mBEEF run on CoPO4 in Pnma, As substituting for P, 12.5% As (remark: not the ground state; doubtful: the moment doesn't fit the electron count, so bands are partly filled on this k-mesh) finished: calculated max. energy gap near E_F = 0.303 eV, calculated HOMO-LUMO energy gap ΔE_HL = 0.000 eV
DFT (PBEsol) run on orthorhombic Co5Ag3 in Imm2 finished: average volume per atom = 12.9 Å^3/atom
PBEsol+DMFT run on tetragonal TiAg8 in I4/mmm finished: largest persistent d-electron local moment in the paramagnet = 1.207 μB, maximum equal-time d-shell moment = 1.954 μB, quasi-particle mass in units of the bare band mass = 1.775
DFT (PBEsol) run on V2Mo2Al3 in R-3m, W substituting for Mo, 1 in 8 finished: ΔE_sub = 0.29 eV
HISS run on Ca2RuZn6 in P-3m1, (0001) surface, 11.6 Å film finished: near-Fermi-level density of states (DOS, window half-width ≈ 0.2 eV) = 0.422 states/eV per atom
hybrid DFT (HSE06) run on orthorhombic VWAsP in Pmn21, (010) surface, film thickness 5.7 Å finished: near-Fermi-level density of states (DOS, window half-width ≈ 0.2 eV) = 0.465 states/eV per atom
hybrid DFT (HSE06) run on tetragonal MgRh2Ni in I-4m2, neutral magnesium antisite on the nickel site (MgNi), 32-site supercell finished: near-Fermi-level density of states (DOS, window half-width ≈ 0.4 eV) = 0.563 states/eV per atom
MACE-MPA-0 (machine-learned potential) run on hexagonal SrHOI in P63mc finished: K_0 = 33 GPa
r2SCAN+rVV10 run on CuAgCl8 in C2 finished: near-Fermi-level density of states (DOS, window half-width ≈ 0.4 eV) = 0.432 states/eV per atom
PET-OMAD-S+D3(BJ) (machine-learned potential) run on monoclinic SrSe2 in C2/c, neutral strontium vacancy (VSr), selenium-rich, 24 atoms/cell finished: ΔE_f = 1.63 eV
TM run on trigonal CrFe3Sb4 in P-3m1 finished: near-Fermi-level density of states (DOS, window half-width ≈ 0.2 eV) = 0.756 states/eV per atom, spin polarization around the Fermi energy = -15.20 %, highest spin magnetic moment among all atomic sites = 2.673 μB
DFT-LDA run on tetragonal Ta3S2 in I4/mmm finished: near-Fermi-level density of states (DOS, window half-width ≈ 0.4 eV) = 0.515 states/eV per atom